DFT results

We ran HSE06 ΔSCF on r2SCAN+rVV10 geometries on an O atom (bonded to C and Si, and to Si of the surface; O-C 1.44 Å, O-Si 1.92 Å, O-surface Si 1.75 Å) of intact adsorbed Si(nPr)(OMe)3 on dehydrated amorphous SiO₂ with strained, exposed Si sites and 1.4 free OH/nm² (coverage 0.69 per nm²) (remark: its lab check passed, but had no case like this; one small patch, and a learned potential made the glass; the surface is metastable, as it has a lower form) and found that its binding energy Eb of the oxygen 1s level with respect to the vacuum level of the surface without adsorbates (calibrated to one measured line) is 539.43 eV and its binding energy offset of the oxygen 1s photoemission peak from the substrate's own peak is 1.27 eV. When an O atom (in CO2; bonded to C, and to Al of the surface) of reacted CO2 (turned into CHO3 (with OH from the slab, on Al)) on amorphous Al2O3 with 7.2 OH per nm² (coverage 0.90 per nm²) is calculated with PBEsol ΔSCF on r2SCAN+rVV10 geometries (remark: one small patch, and a learned potential made the glass; the surface is metastable, as it has a lower form; other products may be lower), the binding energy Eb of the oxygen 1s level with respect to the vacuum level of the surface without adsorbates (calibrated to one measured line) is 537.73 eV and the binding energy offset of the oxygen 1s photoemission peak from the substrate's own peak is 1.69 eV.